Computed values

Na4Li2MnCl8 in I4/mmm, no. 139, neutral Na antisite on the Li site, 30-atom cell by r²SCAN => cell spin magnetic moment 10 μB, maximum spin magnetic moment on a single atom 4.472 μB
CsI, film with its surfaces parallel to the (110) planes, about 11 Å thick by AM05 => theoretical bandgap 3.9 eV
Bi3SbTe6, neutral Te-site vacancy (site 1 of 6) in a sheet, 20-atom cell by optB88-vdW => theoretical max. energy gap near E_F 0.410 eV, theoretical E_LUMO − E_HOMO 0.410 eV
Sr2MgReO6 in Fm-3m, no. 225 by PW91 (remark: doubtful) => DOS within ~0.4 eV of E_F 0.346 states/eV per atom, spin polarization P close to the Fermi level 40.24 %